Computed values

Formula  Method  Interfacial energy γ [J m⁻²]
potassium/gallium phosphide (110) metal-semiconductor junction  r²SCAN  0.04